Calculated properties

According to HSE06, BiAsTe (Pnma) (in the unit cell of BiAsSe) has a calculated E<sub>g</sub> of 0.00 eV.
At the HSE06 level, ordered GeSe<sub>0.25</sub>Te<sub>0.75</sub> (Cm) (-1.2% biaxial strain parallel to (001)) shows a calculated E<sub>g</sub> of 0.71 eV.
At the HSE06+D3(BJ) level, NbZr<sub>2</sub>HfTe<sub>8</sub> (P2/m) shows a calculated E<sub>g</sub> of 0.00 eV.
According to DSH, GaBN<sub>2</sub> (P-6m2) has a calculated E<sub>g</sub> of 3.89 eV.
According to r2SCAN, CrMnF6 (R-3) (on the lattice of CrNiF6) has a calculated E<sub>g</sub> of 0.00 eV.
According to PBEsol, Bi<sub>4</sub>Pd<sub>4</sub>TiZrMg<sub>2</sub> (I-4) has a calculated E<sub>g</sub> of 0.00 eV.
According to PBEsol, CdMgSSe (R3m) (+1.5% strain applied along the [0001] axis) has a calculated E<sub>g</sub> of 1.12 eV.
At the OFR2 level, MoTi<sub>4</sub>HfSi<sub>4</sub> (P4/m) (uniaxial strain ∥ [110]: +2.4%, transverse dimensions constant) shows a calculated E<sub>g</sub> of 0.00 eV.
According to HSE06, Ti3Si5C8 (P3m1) has a calculated E<sub>g</sub> of 1.79 eV.
According to rVV10, SiSe2 (P-3m1) has a calculated E<sub>g</sub> of 0.28 eV. In experiments on SiSe2 (phase not stated), the band gap is 2.4 eV.
At the HSE06 level, In2GaN3 (P-4m2) shows a calculated E<sub>g</sub> of 1.02 eV.
According to HSE06, Pt4Cu5Al3 (P3m1) has a calculated E<sub>g</sub> of 0.00 eV.